| formula | symmetry | theory | shear modulus (Hill average) [GPa] | Young's modulus (Hill average) [GPa] | highest zone-centre vibration of the computed cell [cm⁻¹] | energy of mixing from AgCuSb and AgCuBi in the F-43m structure [meV/atom] | Poisson's ratio (Hill average) | longitudinal speed of sound in a polycrystal [km/s] |
|---|---|---|---|---|---|---|---|---|
| Ag4Cu4Bi3Sb | P-43m | MACE-MPA-0 (machine-learned potential) | 16.98 | 46.63 | 145.8 | -0.672 | 0.373 | 3.005 |